| formula | case | theory | remark | result |
|---|---|---|---|---|
| the aqueous conversion of [Ga(HCO3)(OH)(H2O)4]⁺ (octahedral, singlet, ligand bound by 1 O, protonated at O) to [Ga(CO3)(H2O)4]⁺ (octahedral, singlet, ligand bound by 2 O) | balanced by liquid water; ligand, in any protonation state: carbonate | r2SCAN-D4/SMD//B3LYP-D4 with no outer waters | not checked against measurements | standard-state Gibbs free energy change (25 °C) 16.9 kJ mol⁻¹ |
| CCHC(CC)CHCHCC adsorbed on Ru(0001) precovered with 9.8 O per nm² | 1.02 nm² cell | optB88-vdW//rev-vdW-DF2 | the same calculation in rev-vdW-DF2 missed its lab check on clean surfaces; the layer rearranges into a higher form than its reference, and a lower one may exist; an adsorbed state may be short-lived | formation energy ΔEf with respect to gaseous CH4 and H2 14.13 eV; adsorption energy relative to that on the clean surface (positive = destabilized) 3.93 eV |
| gas-phase DEA reaction e⁻ + TaI → Ta⁻ + I | - | CCSD(T)//ωB97X-D3(BJ) | not checked against measurements; includes a large, rough spin-orbit shift; a ground state's spin is unsure; an atom's spin-orbit lowering may be too small | thermodynamic threshold energy at 0 K 2.31 eV |
| amorphous InGaZnO4 (a-InGaZnO4) | Zn atom (bonded to 5 O; to 4 O without the defect; 3.96 Å from the defect) at interstitial H (charge -1; as H on metal; nearest metals Zn at 1.8 Å, Ga at 1.8 Å, In at 2.1 Å, In at 2.7 Å and Zn at 3.1 Å) | LAK on r2SCAN geometries | such values missed their lab check; a learned potential made the glass; usually not the lowest form at this charge; the sign means little, as η is near 1 | ⁶⁷Zn C_Q 16.4 MHz |